{"compound": "α-cristobalite SiO2 (101) with a trimethylsiloxy grafting density of 2.4 nm⁻² and a surface OH density of 2.4 nm⁻²", "system": "C atom (in C5H2F6O2; bonded to 2 C and O) of reacted hexafluoroacetylacetone (enol) (turned into C6H5F6O2 (with CH3 from the slab, on Si)), surface coverage 0.61 nm⁻²", "method": "PBEsol ΔSCF on r2SCAN+rVV10 geometries", "remark": "not checked against measurements; one of several forms of this termination; other products may be lower", "chemical shift in C 1s binding energy against C bonded to O and 2 C in gaseous 1,1,1,5,5,5-hexafluoro-2,4-pentanedione (bonds of 1.23, 1.43 and 1.54 Å to heavy atoms) [eV]": -2.62}
{"compound": "bare TiN(100)", "system": "C atom (bonded to 2 H, C and S) of intact adsorbed EtSH, coverage 0.86 per nm²", "method": "RPBE ΔSCF on r2SCAN+rVV10 geometries", "remark": "not checked against measurements; the hole is probably overscreened in this small cell", "core-level C 1s binding-energy shift (relative to C bonded to 2 H, C and S in gaseous EtSH, after adding the adsorbate-free surface's work function) [eV]": -2.42}
{"compound": "SiO2 on the polar planes of SiC (4H polytype, model 2)", "system": "C atom (bonded to 1 C at 1.69 Å and 4 Si at 1.78 to 1.88 Å; 1.7 Å from the defect's centre; 1.7 Å into the 4H-SiC from the interface at the Si face (0001) of 4H-SiC) at a C dangling bond (backed by three Si, a C adatom over a second-layer C) (charge +1; at the interface at the Si face (0001) of 4H-SiC) in a stack", "method": "PBEsol ΔSCF on HSE06 geometries", "remark": "atoms' shifts narrowly missed their lab check; one small model of the interface", "C 1s binding energy shift with respect to the same atom without the defect [eV]": 2.14, "initial-state component of the C 1s CLS vs. the same atom in the defect-free cell [eV]": 2.25, "contribution of final-state screening to the carbon 1s XPS shift compared with the same atom without the defect [eV]": -0.11}
{"compound": "bare RuAl(110)", "system": "C atom (bonded to 3 H and Si; one of 3 alike) of intact adsorbed SiMe3(OH), coverage 1.00 per nm²", "method": "RPBE ΔSCF on r2SCAN+rVV10 geometries", "remark": "not checked against measurements; the hole is probably overscreened in this small cell; a charge-transfer final state, so the main line may lie higher", "core-level C 1s binding-energy shift (relative to C bonded to 3 H and Si in gaseous SiMe3(OH), after adding the adsorbate-free surface's work function) [eV]": -0.06}
{"compound": "(0001)-oriented β-Si3N4 with surface concentrations of 6.0 × 10¹⁴ NH2/cm² and 6.0 × 10¹⁴ NH/cm²", "system": "C atom (in C9H24HfN3; bonded to 3 H and C; one of 3 alike) of the adsorbed product of the step N-H* + Hf(NEtMe)4 → N-Hf(NEtMe)3* + HNEtMe, surface coverage 0.67 nm⁻²", "method": "r2SCAN ΔSCF on r2SCAN+rVV10 geometries", "remark": "not checked against measurements; the product may have lower forms", "shift in C 1s binding energy from that of C bonded to 3 H and another C in tetrakis(ethylmethylamino)hafnium vapour [eV]": -1.40, "initial-state part of the C 1s shift (relative to C bonded to 3 H and C in gaseous Hf(NEtMe)4) [eV]": -0.56, "final-state (screening) part of the C 1s shift (relative to C bonded to 3 H and C in gaseous Hf(NEtMe)4) [eV]": -0.84}
{"compound": "clean NiSi(010) slab (Miller indices referred to the Pnma cell with b shortest)", "system": "C atom (bonded to 3 H and N; one of 6 alike) of intact adsorbed SiH(NMe2)3, surface coverage 0.89 nm⁻²", "method": "PBEsol ΔSCF on r2SCAN+rVV10 geometries", "remark": "not checked against measurements; the thin slab distorts; the surface is metastable, as it has a lower form; at best metastable, as a reacted form is lower; the hole is probably overscreened in this small cell; a charge-transfer final state, so the main line may lie higher", "shift in carbon 1s binding energy from that of carbon bonded to 3 H and N in tris(dimethylamino)silane vapour, on adding the work function of the surface without the adsorbate [eV]": 0.20}
{"compound": "hydroxylated monoclinic HfO2(-111), with 2.3 terminal OH and 2.3 bridging OH per nm²", "system": "C atom (bonded to 2 H, C and S) of intact adsorbed BuSH, coverage 0.76 per nm²", "method": "PBEsol ΔSCF on r2SCAN+rVV10 geometries", "remark": "not checked against measurements", "core-level C 1s binding-energy shift (relative to C bonded to 2 H, C and S in gaseous BuSH) [eV]": -0.85}
{"compound": "Ru(0001) (clean surface)", "system": "C atom (bonded to H, 2 C and Ru, and to 2 Ru of the surface) of intact adsorbed (benzene)(1,3-cyclohexadiene)ruthenium, surface coverage 0.99 nm⁻²", "method": "RPBE ΔSCF on r2SCAN+rVV10 geometries", "remark": "not checked against measurements; partly dissociated, with a bond stretched by over 18%; at best metastable, as a reacted form is lower", "core-level C 1s binding-energy shift (relative to C bonded to H, 2 C and Ru in gaseous Ru(C6H6)(chd), 1.42, 1.43 and 2.13 Å from its heavy neighbours, after adding the adsorbate-free surface's work function) [eV]": -0.09}
{"compound": "bare amorphous InGaZnO4", "system": "C atom (in C6H15InN; bonded to 2 H, N and C) of reacted (3-dimethylaminopropyl)dimethylindium (split into C6H15InN (on O) and CH3 (on In)), coverage 0.86 per nm²", "method": "HSE06 ΔSCF on r2SCAN+rVV10 geometries", "remark": "not checked against measurements; one small patch, and a learned potential made the glass; other products may be lower", "core-level C 1s binding-energy shift (relative to C bonded to 2 H, N and C in gaseous InMe2(dmp)) [eV]": 0.10}
{"compound": "Mo(110)-(2×1) with 0.5 ML of O in threefold hollow sites", "system": "C atom (bonded to 2 H and 2 C; 1.7 Å above the adsorbate-free surface's top heavy atom) of intact adsorbed 3-hexyne, surface coverage 0.89 nm⁻²", "method": "r2SCAN ΔSCF on r2SCAN+rVV10 geometries", "remark": "not checked against measurements; a bond of the surface opens", "core-level C 1s binding-energy shift (relative to C bonded to 2 H and 2 C in gaseous hexyne, after adding the adsorbate-free surface's work function) [eV]": -1.69, "initial-state part of the C 1s shift (relative to C bonded to 2 H and 2 C in gaseous hexyne, after adding the adsorbate-free surface's work function) [eV]": 0.83, "final-state (screening) part of the C 1s shift (relative to C bonded to 2 H and 2 C in gaseous hexyne, after adding the adsorbate-free surface's work function) [eV]": -2.52}
{"compound": "Si(100)-p(2×2) (clean, buckled dimers)", "system": "C atom (bonded to 3 H and O) of intact adsorbed MeOH, surface coverage 0.85 nm⁻²", "method": "r2SCAN ΔSCF on r2SCAN+rVV10 geometries", "remark": "not checked against measurements; less sure, as electrons probably drifted into a level that the hole pulls down", "shift in carbon 1s binding energy from that of C bonded to 3 H and O in methanol vapor [eV]": -0.21, "final-state (screening) part of the C 1s shift (relative to C bonded to 3 H and O in gaseous MeOH) [eV]": -2.42}
{"compound": "bare (111) slab of bixbyite-phase In2O3", "system": "C atom (in C5H7O2; bonded to 3 H and C; one of 2 alike) of reacted acetylacetone (enol) (split into C5H7O2 (on In) and H (on O)), surface coverage 0.56 nm⁻²", "method": "PBEsol ΔSCF on r2SCAN+rVV10 geometries", "remark": "not checked against measurements; other products may be lower", "ΔEB(C 1s) relative to C bound to 3 H and C (non-H neighbor at 1.49 Å) in the free Hacac molecule [eV]": -1.01}
{"compound": "a-Al2O3 (7.2 F/nm²)", "system": "C atom (bonded to 2 O and C) of intact adsorbed acetic acid, surface coverage 0.90 nm⁻²", "method": "HSE06 ΔSCF on r2SCAN+rVV10 geometries", "remark": "not checked against measurements; one small patch, and a learned potential made the glass; the surface is metastable, as it has a lower form; less sure, as electrons probably drifted into a level that the hole pulls down", "C 1s core-level shift (CLS) from the line of C with bonds to 2 O and to C in gas-phase AcOH [eV]": 1.57}
{"compound": "Ge(100)-p(2×2) (clean, buckled dimers)", "system": "C atom (bonded to 3 H and Si; one of 3 alike) of intact adsorbed SiMe3(NMe2), surface coverage 0.78 nm⁻²", "method": "r2SCAN ΔSCF on r2SCAN+rVV10 geometries", "remark": "not checked against measurements", "EB(C 1s) − EB(C 1s of C bonded to 3 H and one Si in SiMe3(NMe2) gas) [eV]": -0.13, "initial-state term of the carbon 1s core-level shift (CLS), taking carbon bonded to 3 H and Si in an isolated (CH₃)₃SiN(CH₃)₂ molecule as zero [eV]": 1.42, "C 1s XPS shift, final-state part (ref. C bonded to 3 H and 1 Si in SiMe3(NMe2) gas) [eV]": -1.55}
{"compound": "clean m-ZrO2(-111)", "system": "C atom (bonded to 3 H and C) of intact adsorbed EtSH, surface coverage 0.75 nm⁻²", "method": "r2SCAN ΔSCF on r2SCAN+rVV10 geometries", "remark": "not checked against measurements", "C 1s core-level shift vs. C bonded to 3 H and C in gaseous EtSH [eV]": -0.74, "initial-state part of the C 1s shift (relative to C bonded to 3 H and C in gaseous EtSH) [eV]": 0.41, "final-state (screening) part of the C 1s shift (relative to C bonded to 3 H and C in gaseous EtSH) [eV]": -1.15}
{"compound": "Ir(111) (clean surface)", "system": "C atom (bonded to 3 H and Pt; C-Pt 2.03 Å; one of 2 alike) of intact adsorbed Pt(MeCp)Me3, surface coverage 0.98 nm⁻²", "method": "RPBE ΔSCF on r2SCAN+rVV10 geometries", "remark": "not checked against measurements; a charge-transfer final state, so the main line may lie higher", "ΔEB(C 1s) relative to C bound to 3 H and Pt in Pt(MeCp)Me3 vapor, vacuum-referenced by adding the adsorbate-free surface's work function [eV]": 0.42}
{"compound": "clean c-TaN(100) with a distorted structure", "system": "C atom (bonded to O and 2 C) of intact adsorbed acetylacetone (enol), surface coverage 0.65 nm⁻²", "method": "RPBE ΔSCF on r2SCAN+rVV10 geometries", "remark": "not checked against measurements; the thin slab distorts; the surface is metastable, as it has a lower form; the slab is probably too thin, so it may be 0.4 eV off; at best metastable, as a reacted form is lower", "core-level C 1s binding-energy shift (relative to C bonded to O and 2 C in gaseous Hacac, 1.25, 1.43 and 1.50 Å from its heavy neighbours, after adding the adsorbate-free surface's work function) [eV]": -3.28}
{"compound": "bare Cu(111)", "system": "C atom (bonded to 2 O and C) of intact adsorbed CF3COOH, coverage 1.14 per nm²", "method": "PBEsol ΔSCF on r2SCAN+rVV10 geometries", "remark": "not checked against measurements", "vacuum-referenced C 1s binding-energy shift (work function of the adsorbate-free surface added) vs. gas-phase CF3COOH (C bonded to 2 O and C) [eV]": -3.62}
{"compound": "clean GaAs(110)", "system": "C atom (bonded to 2 H, O and C) of intact adsorbed EtOH, surface coverage 0.74 nm⁻²", "method": "r2SCAN ΔSCF on r2SCAN+rVV10 geometries", "remark": "not checked against measurements; less sure, as electrons probably drifted into a level that the hole pulls down", "core-level C 1s binding-energy shift (relative to C bonded to 2 H, O and C in gaseous EtOH) [eV]": -0.39, "final-state (screening) part of the C 1s shift (relative to C bonded to 2 H, O and C in gaseous EtOH) [eV]": -1.81}
{"compound": "H-terminated Si0.5Ge0.5(100)-(2×1) (one H per dimer atom)", "system": "C atom (in C12H15Ru; bonded to H and 2 C; one of 3 alike) of reacted (benzene)(1,3-cyclohexadiene)ruthenium (turned into C12H15Ru (with H from the slab, on Si)), surface coverage 0.82 nm⁻²", "method": "PBEsol ΔSCF on r2SCAN+rVV10 geometries", "remark": "not checked against measurements; one random arrangement of the alloy; other products may be lower; less sure, as electrons probably drifted into a level that the hole pulls down", "core-level C 1s binding-energy shift (relative to C bonded to H, 2 C and Ru in gaseous Ru(C6H6)(chd), 1.41, 1.42 and 2.24 Å from its heavy neighbours) [eV]": -0.93}
{"compound": "W(110) (clean surface)", "system": "C atom (in C10H9ClHf; bonded to H, 2 C and Hf; one of 7 alike) of reacted HfCp2Cl2 (split into C10H9ClHf (on W), H (on W) and Cl (on W)), surface coverage 0.88 nm⁻²", "method": "PBEsol ΔSCF on r2SCAN+rVV10 geometries", "remark": "not checked against measurements; other products may be lower; a charge-transfer final state, so the main line may lie higher", "core-level C 1s binding-energy shift (relative to C bonded to H, 2 C and Hf in gaseous HfCp2Cl2, after adding the adsorbate-free surface's work function) [eV]": -0.64}